Calculated properties

Formula; Space group; Case; Functional; Remark; Result
sapphire (Al2O3); -; (C_O–La_Al) defect complex, charge-state-specific ground-state geometry; r2SCAN; not checked against measurements; "relaxation volume (charge 0) 22.4 Å³; slope of the formation energy with tensile biaxial strain in the (001) plane (charge 0) -602 meV/%; slope of the formation energy with tensile strain under uniaxial stress along [100] (charge 0, minimum over orientations) -316 meV/%; slope of the formation energy with tensile strain under uniaxial stress along [100] (charge 0, maximum over orientations) -116 meV/%"
wurtzite AlN; P63mc; Hf on Al's site next to interstitial N, in its lowest form at each charge; HSE06; not checked against measurements; "relaxation volume (charge -2, Fermi level at the valence band top) 17.3 Å³; relaxation volume (charge -2, Fermi level at the conduction band bottom) 3.3 Å³; slope of the formation energy with tensile biaxial strain in the (001) plane (charge -2, Fermi level at the valence band top) -666 meV/%; slope of the formation energy with tensile strain under uniaxial stress along [100] (charge -2, Fermi level at the valence band top, minimum over orientations) -259 meV/%; slope of the formation energy with tensile strain under uniaxial stress along [100] (charge -2, Fermi level at the valence band top, maximum over orientations) -191 meV/%"
baddeleyite-type HfO2; -; (N_O–Ta_Hf) defect complex, charge-state-specific ground-state geometry; HSE06; "the pair may not be bound; not checked against measurements"; "relaxation volume (charge +3, Fermi level at the valence band top) 0.6 Å³; relaxation volume (charge +3, Fermi level at the conduction band bottom) 0.7 Å³"
4H-SiC; -; (Ga_Si–V_C) defect complex, charge-state-specific ground-state geometry; r2SCAN; not checked against measurements; "relaxation volume (charge 0) 2.0 Å³; slope of the formation energy with tensile biaxial strain in the (001) plane (charge 0) 53 meV/%; slope of the formation energy with tensile strain under uniaxial stress along [100] (charge 0, minimum over orientations) 14 meV/%; slope of the formation energy with tensile strain under uniaxial stress along [100] (charge 0, maximum over orientations) 35 meV/%"
wurtzite GaN; -; (Sn_Ga–H_i) defect complex, charge-state-specific ground-state geometry; HSE06; "the pair may not be bound; not checked against measurements"; "relaxation volume (charge +2, Fermi level at the valence band top) 11.3 Å³; relaxation volume (charge +2, Fermi level at the conduction band bottom) 23.5 Å³; slope of the formation energy with tensile biaxial strain in the (001) plane (charge +2, Fermi level at the valence band top) -252 meV/%; slope of the formation energy with tensile strain under uniaxial stress along [100] (charge +2, Fermi level at the valence band top, minimum over orientations) -116 meV/%; slope of the formation energy with tensile strain under uniaxial stress along [100] (charge +2, Fermi level at the valence band top, maximum over orientations) -66 meV/%"
monoclinic ZrO2; P21/c; (Ge_Zr–Ti_Zr) defect complex, charge-state-specific ground-state geometry; r2SCAN; "the pair may not be bound; not checked against measurements"; "relaxation volume (charge -3, Fermi level at the valence band top) 11.6 Å³; relaxation volume (charge -3, Fermi level at the conduction band bottom) 11.3 Å³"
ScSi; Cmcm; interstitial O next to a vacancy of Sc, in a hole beside the vacant site; r2SCAN; another form may be the real one; "relaxation volume (192-site supercell) 6.5 Å³; distance from the defect atom to the nearest Si atom 1.80 Å; distance from the O defect atom to the center of the vacant site 2.90 Å; Bader charge of the O defect atom -1.55 e"
bixbyite Y2O3; -; Al_i, in the lowest-energy configuration along its migration path; HSE06; "a rival form or path lies close; not checked against measurements"; "relaxation volume (charge +1, Fermi level at the valence band top) 9.7 Å³; relaxation volume (charge +1, Fermi level at the conduction band bottom) 14.4 Å³"
zincblende InP; F-43m; Ni_In, charge-state-specific ground-state geometry; r2SCAN; -; "relaxation volume (charge -1, Fermi level at the valence band top) -19.5 Å³; relaxation volume (charge -1, Fermi level at the conduction band bottom) -33.2 Å³; slope of the formation energy with tensile biaxial strain in the (001) plane (charge -1, Fermi level at the valence band top) 75 meV/%; slope of the formation energy with tensile strain under uniaxial stress along [110] (charge -1, Fermi level at the valence band top, minimum over orientations) 23 meV/%; slope of the formation energy with tensile strain under uniaxial stress along [110] (charge -1, Fermi level at the valence band top, maximum over orientations) 52 meV/%"
zincblende GaAs; F-43m; Bi_Ga, charge-state-specific ground-state geometry; r2SCAN; -; "relaxation volume (charge +1, Fermi level at the valence band top) 22.5 Å³; relaxation volume (charge +1, Fermi level at the conduction band bottom) 40.2 Å³; slope of the formation energy with tensile biaxial strain in the (001) plane (charge +1, Fermi level at the valence band top) -117 meV/%; slope of the formation energy with tensile strain under uniaxial stress along [110] (charge +1, Fermi level at the valence band top) -57 meV/%"
zincblende ZnSe; F-43m; F_i, in the lowest-energy configuration along its migration path; PBEsol; not checked against measurements; "relaxation volume (charge -1, Fermi level at the valence band top) 4.5 Å³; relaxation volume (charge -1, Fermi level at the conduction band bottom) -5.2 Å³"
α-quartz SiO2; P3221; (Al_Si–Ga_Si) defect complex, charge-state-specific ground-state geometry; HSE06; "the pair may not be bound; not checked against measurements"; "relaxation volume (charge -2, Fermi level at the valence band top) 16.2 Å³; relaxation volume (charge -2, Fermi level at the conduction band bottom) -17.5 Å³; slope of the formation energy with tensile biaxial strain in the (001) plane (charge -2, Fermi level at the valence band top) -75 meV/%; slope of the formation energy with tensile strain under uniaxial stress along [100] (charge -2, Fermi level at the valence band top, minimum over orientations) -49 meV/%; slope of the formation energy with tensile strain under uniaxial stress along [100] (charge -2, Fermi level at the valence band top, maximum over orientations) -27 meV/%"
Ta5N6; P63/mcm; H at a vacancy trap on the Ta sublattice, energetically preferred Ta site, 1 N in the coordination shell of H; r2SCAN; "the real crystal is probably full of vacancies, unlike this ideal one; rough, from a coarse k-mesh"; relaxation volume -2.4 Å³
diamond cubic Si; -; (In_Si–Pt_Si) defect complex, charge-state-specific ground-state geometry; r2SCAN; -; "relaxation volume (charge 0) 10.3 Å³; slope of the formation energy with tensile biaxial strain in the (001) plane (charge 0, minimum over orientations) -118 meV/%; slope of the formation energy with tensile biaxial strain in the (001) plane (charge 0, maximum over orientations) -59 meV/%; slope of the formation energy with tensile strain under uniaxial stress along [110] (charge 0, minimum over orientations) -108 meV/%; slope of the formation energy with tensile strain under uniaxial stress along [110] (charge 0, maximum over orientations) -2 meV/%"
fluorite CaF2; -; (Ti_Ca–V_Ca) defect complex, in the lowest-energy configuration along its migration path; r2SCAN; "a rival form or path lies close; not checked against measurements"; relaxation volume (charge 0) 6.1 Å³
diamond-cubic Ge; Fd-3m; S on Ge's site, in its lowest form at each charge; DD-r2SCAN; -; "relaxation volume (charge 0) 3.2 Å³; slope of the formation energy with tensile biaxial strain in the (001) plane (charge 0) -19 meV/%; slope of the formation energy with tensile strain under uniaxial stress along [110] (charge 0, minimum over orientations) -53 meV/%; slope of the formation energy with tensile strain under uniaxial stress along [110] (charge 0, maximum over orientations) 34 meV/%"